Computed values

SrLaAg₂Ge₂(112̄0) slab in #164, 6.8 Å slab by r2SCAN+SOC -> DOS within ~0.2 eV of E_F 0.681 states/eV per atom
Hf₅NbRh₄(110) slab in #123, 9.3 Å slab by vdW-DF2 -> DOS within ~0.2 eV of E_F 0.888 states/eV per atom
IrCo2 in P-6m2, (11-20) surface, 6.5 Å film by GGA-PBEsol (remark: not the ground state) -> DOS within ~0.2 eV of E_F 1.437 states/eV per atom, degree of spin polarisation around E_F -34.55 %, highest spin moment of any atom 1.920 Bohr magnetons
Ti3Au4Al in I4/mmm, (100) surface, 11.0 Å film by GGA-PBEsol -> DOS within ~0.2 eV of E_F 0.940 states/eV per atom, degree of spin polarisation around E_F 5.86 %, highest spin moment of any atom 0.868 Bohr magnetons
V₄Pt in #166 by WC -> DOS within ~0.2 eV of E_F 1.053 states/eV per atom
SrCo₂Ga₂(100) slab in #129, 4.2 Å slab by r²SCAN -> DOS within ~0.2 eV of E_F 0.549 states/eV per atom, degree of spin polarisation around E_F -5.73 %, highest spin moment of any atom 1.763 Bohr magnetons
TiSe₂ in #194, two-dimensional structure, 1 layer thick by TM -> DOS within ~0.2 eV of E_F 0.301 states/eV per atom
MoPt(101) slab in #123, 6.8 Å slab by GGA-PBEsol -> DOS within ~0.2 eV of E_F 1.123 states/eV per atom
AgInSn₃(110) slab in #12, 12.7 Å slab by r²SCAN -> DOS within ~0.2 eV of E_F 0.365 states/eV per atom
ScHf₂Zr₃N₆(010) slab in #12, 9.6 Å slab by HSE -> DOS within ~0.2 eV of E_F 0.335 states/eV per atom
Mn₄CuS₈(001) slab in #216, 13.8 Å slab by HSE (remark: not the ground state) -> DOS within ~0.2 eV of E_F 0.189 states/eV per atom, degree of spin polarisation around E_F 100 %, highest spin moment of any atom 3.796 Bohr magnetons
VWAl(112̄0) slab in #156, 6.5 Å slab by MS0 -> DOS within ~0.2 eV of E_F 0.877 states/eV per atom